When Sr3CaSO3 (No. 221) is calculated with HSE, the maximum zone-centre vibrational frequency of the computational cell is 358.2 cm^-1.